Computed values

[r²SCAN+rVV10, against HSE06's band edges] TlNdS2 (#166), P substituting for S (PS) (remark: 4f levels left out): depth of the impurity acceptor level above the top of the valence band = 0.04 eV, ionization energy of the deepest defect level, measured from the nearer band edge = 0.04 eV
[the study of adsorption in HSE06 (starting from r²SCAN's structures)] SrCdHf2O6 (#148), (0001) surface plane, slab: large: HSE06-calculated fluorine adsorption energy ΔE_F = 2.37 eV
[DFT (r2SCAN)] trilead tetraoxide (#55), (1 1 0) surface plane: CBM depth below vacuum (semi-local functional) = 3.90 eV, semi-local DFT ionization potential (IP) = 5.41 eV
[DFT (r2SCAN)] CsLaSi4 (P-3m1): E_f = -0.33 eV per atom